Simulation summary

Q: What does PBE+D3(BJ) give for the Zr_Ti defect in ordered Hf₀.₅Ti₀.₅Cl₄ in P2 (1 in 4)?
A: The energy of substitution is -1.30 eV.

Q: What does r²SCAN give for the (10-10) surface of 2H-SiC in P63mc (10.7 Å film, hydrogen-capped)?
A: The surface formation energy with respect to the bulk and H₂ molecules is 0.008 J m⁻².

Q: What does PBEsol give for ordered In₀.₅Al₀.₅P₀.₅As₀.₅(112̄0) surface in R3m (4.1 Å film)?
A: The mean nearest-neighbor separation is 2.395 Å, the z_max − z_min of the slab's atomic positions is 2.879 Å and the minimum distance between any two atoms is 2.298 Å.

Task: estimate the PBEsol result for Pt₄Ni₂CuAgAl₈ in Imm2 (remark: doubtful: it includes the strain energy of another functional's geometry).
Answer: formation enthalpy -0.68 eV/atom

Q: What does r²SCAN give for orthorhombic Cu₂GeSe₃(100) surface (6.1 Å film) (remark: doubtful: it includes the strain energy of another functional's geometry)?
A: The surface energy is 0.37 J m⁻².

Task: estimate the PET-OMAD-S (machine-learned potential) result for ordered Sc₀.₅Al₀.₅N(112̄0) surface in P3m1 (10.0 Å film).
Answer: surface energy 1.49 J m⁻²

Task: estimate the PBE result for Si₄Ge₃C in P4̄3m.
Answer: density of states within about 0.4 eV of the Fermi energy 0.095 states/eV per atom

Task: estimate the LDA result for YScIn₂N₄ in P4/mmm.
Answer: density of states within about 0.4 eV of the Fermi energy 0.025 states/eV per atom

Q: What does PBEsol+D3(BJ) give for the (010) surface of BaSbCl in Cc (5.3 Å film) (remark: doubtful: the cells may differ in a second way, such as a distortion that only some of them made, so their differences needn't come from the stated change)?
A: The EA is 4.08 eV.

Q: What does PBE give for RhPd₂ in C2/m?
A: The minimum distance between any two atoms is 2.665 Å.

Q: What does PBEsol give for fergusonite LaNbO4 in C2/c?
A: The avg. distance from La to its 8 NNs is 2.484 Å.

Task: estimate the r²SCAN result for Cd substituting for Al in AlN in Cmc21 (under +3% of biaxial strain in the (10-10) plane, 12.5% Cd).
Answer: net μ_spin per cell 1 μ_B and maximum local spin moment 0.224 μ_B

Q: What does PBEsol give for β-BaZn₂As₂(101) surface (3.9 Å film)?
A: The surface energy is 0.63 J m⁻².

Q: What does PET-OMAD-S (machine-learned potential) give for rock-salt HfC(001) surface in Fm3̄m (6.9 Å film)?
A: The surface energy is 1.92 J m⁻².
Experimentally, HfC (phase not stated) has a mean surface energy of 2.13 J/m² (1723 K, multiphase equilibrium).

Task: estimate the PBE result for PdNiGe₂(100) surface in Pmn2₁ (3.6 Å film).
Answer: density of states within about 0.2 eV of the Fermi energy 0.547 states/eV per atom

Q: What does PBE give for SbPO5 in C2/c?
A: The avg. distance from P to its 4 NNs is 1.559 Å.